Calculated properties

Ba1 Mg2 P2 in P-3m1 | an optimally tuned hybrid (PBE-based, with a spin-orbit correction) | calculated optimally tuned hybrid-functional separation between the lowest direct gap and the fundamental gap 0.69 eV
Ba3 O5 Ti1 in I4/mcm | an optimally tuned hybrid (PBE-based, with a spin-orbit correction) | calculated optimally tuned hybrid-functional separation between the lowest direct gap and the fundamental gap 0.01 eV
Ga3 N5 Sr3 in P-1 | an optimally tuned hybrid (PBE-based, with a spin-orbit correction) | calculated optimally tuned hybrid-functional separation between the lowest direct gap and the fundamental gap 0.00 eV
O1 P1 Y1 Zn1 in R-3m | an optimally tuned hybrid (PBE-based, with a spin-orbit correction) | calculated optimally tuned hybrid-functional separation between the lowest direct gap and the fundamental gap 0.07 eV
Al1 O6 Sc3 in R-3 | an optimally tuned hybrid (PBE-based) | calculated optimally tuned hybrid-functional separation between the lowest direct gap and the fundamental gap 0.04 eV | tuned fraction of short-range exact exchange 28.5 % | spread Ω of the Wannier function used in the optimal tuning 1.03 Å²
BaCuScSe3 in Cmcm | an optimally tuned hybrid (PBE-based, with a spin-orbit correction) | calculated optimally tuned hybrid-functional separation between the lowest direct gap and the fundamental gap 0.32 eV
As2 Ca1 Mg2 in P-3m1 | an optimally tuned hybrid (PBE-based, with a spin-orbit correction) | calculated optimally tuned hybrid-functional separation between the lowest direct gap and the fundamental gap 0.53 eV
Ra3Y4O9 in R32 | an optimally tuned hybrid (PBE-based, with a spin-orbit correction) | calculated optimally tuned hybrid-functional separation between the lowest direct gap and the fundamental gap 0.02 eV
ordered Ga0.75Al0.25N in Pm | an optimally tuned hybrid (PBE-based, with a spin-orbit correction) | calculated optimally tuned hybrid-functional separation between the lowest direct gap and the fundamental gap 0.00 eV
zircon LuVO4 | an optimally tuned hybrid (PBE-based, with a spin-orbit correction) | calculated optimally tuned hybrid-functional separation between the lowest direct gap and the fundamental gap 0.00 eV
Mg(SH)I in P63mc | an optimally tuned hybrid (PBE-based, with a spin-orbit correction) | calculated optimally tuned hybrid-functional separation between the lowest direct gap and the fundamental gap 0.12 eV
Mg4Nb2O9 in P-3c1 | an optimally tuned hybrid (PBE-based, with a spin-orbit correction) | calculated optimally tuned hybrid-functional separation between the lowest direct gap and the fundamental gap 0.00 eV
ordered Ga0.25Al0.75N in Pm | an optimally tuned hybrid (PBE-based, with a spin-orbit correction) | calculated optimally tuned hybrid-functional separation between the lowest direct gap and the fundamental gap 0.00 eV
Ag1 Cd1 Ga1 Te3 in C2221 | an optimally tuned hybrid (PBE-based, with a spin-orbit correction) | calculated optimally tuned hybrid-functional separation between the lowest direct gap and the fundamental gap 0.00 eV
Ba1 Ca1 O6 Zr2 in Imm2 | an optimally tuned hybrid (PBE-based, with a spin-orbit correction) | calculated optimally tuned hybrid-functional separation between the lowest direct gap and the fundamental gap 0.04 eV
Cu1 Se7 Si1 Y3 in P63 | an optimally tuned hybrid (PBE-based, with a spin-orbit correction) | calculated optimally tuned hybrid-functional separation between the lowest direct gap and the fundamental gap 0.28 eV
TlMgSbO4·6H2O in Pmn21 | an optimally tuned hybrid (PBE-based, with a spin-orbit correction) | calculated optimally tuned hybrid-functional separation between the lowest direct gap and the fundamental gap 0.00 eV
Ba1 F5 Sb1 in Pbcm | an optimally tuned hybrid (PBE-based, with a spin-orbit correction) | calculated optimally tuned hybrid-functional separation between the lowest direct gap and the fundamental gap 0.17 eV
P2 Pt1 Si3 in P1 | an optimally tuned hybrid (PBE-based, with a spin-orbit correction) | calculated optimally tuned hybrid-functional separation between the lowest direct gap and the fundamental gap 0.60 eV
Ag2 Se4 W1 in I-42m | an optimally tuned hybrid (PBE-based, with a spin-orbit correction) | calculated optimally tuned hybrid-functional separation between the lowest direct gap and the fundamental gap 0.33 eV
Ba1 Cu2 Se4 Sn1 in P3121 | an optimally tuned hybrid (PBE-based, with a spin-orbit correction) | calculated optimally tuned hybrid-functional separation between the lowest direct gap and the fundamental gap 0.00 eV
Br1 H1 S1 Sr1 in P63mc | an optimally tuned hybrid (PBE-based, with a spin-orbit correction) | calculated optimally tuned hybrid-functional separation between the lowest direct gap and the fundamental gap 0.00 eV
Cu1 Ga1 Te4 Zn2 in I-42m | an optimally tuned hybrid (PBE-based, with a spin-orbit correction) | calculated optimally tuned hybrid-functional separation between the lowest direct gap and the fundamental gap 0.00 eV
As4 Cd2 Si1 Sn1 in I-4 | an optimally tuned hybrid (PBE-based, with a spin-orbit correction) | calculated optimally tuned hybrid-functional separation between the lowest direct gap and the fundamental gap 0.00 eV